Simulation summary

Ru3Zn in P4/mmm | HSE06 | lowest optical phonon at the zone centre (negative if imaginary): 148.1 cm⁻¹
Rb2TeCl4I2 in I4/mmm, at 4.5 GPa | PBEsol | lowest optical phonon at the zone centre (negative if imaginary): -47.91 cm⁻¹ | mean electronic relative permittivity: 5.440 | long-wavelength refractive index (mean over directions): 2.332 | birefringence (extraordinary less ordinary index): 0.426
ZrSiC2 in P63mc | PBEsol | lowest optical phonon at the zone centre (negative if imaginary): 42.51 cm⁻¹
TaVGa in Imma, +0.5% (100) biaxial strain | HSE06 | lowest optical phonon at the zone centre (negative if imaginary): 110.1 cm⁻¹
Hf2Si2SeS in P4mm | PBEsol | lowest optical phonon at the zone centre (negative if imaginary): 98.25 cm⁻¹
In3N2As in P63mc | r2SCAN | lowest optical phonon at the zone centre (negative if imaginary): 23.89 cm⁻¹
Y6MoO12 in R-3, under uniaxial strain of +3% in the [11-20] direction | PBEsol | lowest optical phonon at the zone centre (negative if imaginary): 97.34 cm⁻¹ | mean electronic relative permittivity: 4.912 | long-wavelength refractive index (mean over directions): 2.216
Na2CdGeTe2Se2 in C2 | PET-OMAD-S (machine-learned potential) | lowest optical phonon at the zone centre (negative if imaginary): 53.68 cm⁻¹
CaInCrF6 in P312 | PBEsol | lowest optical phonon at the zone centre (negative if imaginary): 49.87 cm⁻¹
Cd6S4SeTe in P3m1 | PET-OMat-S (machine-learned potential) | lowest optical phonon at the zone centre (negative if imaginary): 21.52 cm⁻¹ | mean lattice thermal conductivity at 300 K: 3.696 W/(m K) | lattice thermal conductivity across the c axis at 300 K: 3.871 W/(m K) | lattice thermal conductivity along the c axis at 300 K: 3.345 W/(m K) | mean lattice thermal conductivity at 300 K with a single isotope of each element: 3.764 W/(m K)
Ba2LaTaO6 in R-3, under uniaxial strain of +0.8% in the [1-100] direction | MACE-MPA-0 (machine-learned potential) (remark: doubtful: the cells may differ in a second way, such as a distortion that only some of them made, so their differences needn't come from the stated change) | lowest optical phonon at the zone centre (negative if imaginary): 58.62 cm⁻¹
niobium diarsenide in C2/m, +1.5% (100) biaxial strain | N12 | lowest optical phonon at the zone centre (negative if imaginary): 131.4 cm⁻¹
BaMn2Sn2 in I4/mmm | HSE06 | lowest optical phonon at the zone centre (negative if imaginary): 36.62 cm⁻¹
CaIrO3-type magnesium metagermanate, -1% (100) biaxial strain | r2SCAN | lowest optical phonon at the zone centre (negative if imaginary): 128.6 cm⁻¹ | mean electronic relative permittivity: 3.635 | long-wavelength refractive index (mean over directions): 1.907 [experimental value: unstrained MgGeO3 (phase not stated): refractive index = 1.741 (at 589 nm, least principal value)]
AgNCO in P21/m, under uniaxial strain of -4.5% in the [100] direction | HSE06+D3 | lowest optical phonon at the zone centre (negative if imaginary): 40.68 cm⁻¹
MgAg2Cu in I4/mmm, (110) plane strained biaxially by +2.4%, remaining dimensions unchanged | PBEsol | lowest optical phonon at the zone centre (negative if imaginary): 82.50 cm⁻¹
YCrF6 in R-3, -1.5% (0001) biaxial strain | HSE06 | lowest optical phonon at the zone centre (negative if imaginary): 41.69 cm⁻¹
Hf2VAu in P4/mmm | r2SCAN | lowest optical phonon at the zone centre (negative if imaginary): 96.18 cm⁻¹
CrSnO2 in P63/mmc | HSE06 | lowest optical phonon at the zone centre (negative if imaginary): 41.43 cm⁻¹
NaAcSbH in P-6m2, under uniaxial strain of +1% in the [0001] direction | HSE06 | lowest optical phonon at the zone centre (negative if imaginary): 65.33 cm⁻¹
chalcopyrite cadmium tin diphosphide, +6.75% shear deformation between [001] and [100] | PBEsol | lowest optical phonon at the zone centre (negative if imaginary): 55.41 cm⁻¹
Sr2LuAgF8 in I4/mmm | r2SCAN | lowest optical phonon at the zone centre (negative if imaginary): 62.79 cm⁻¹ | mean electronic relative permittivity: 2.369 | long-wavelength refractive index (mean over directions): 1.539 | birefringence (extraordinary less ordinary index): -0.009
LaZnInGa2 in Imm2 | PBEsol | lowest optical phonon at the zone centre (negative if imaginary): 48.11 cm⁻¹ | electron-phonon coupling constant λ: 0.231 | electrons' mean free path at 300 K: 13.14 nm
CaZn3Ge in I4mm | PET-OMat-S (machine-learned potential) | lowest optical phonon at the zone centre (negative if imaginary): 85.85 cm⁻¹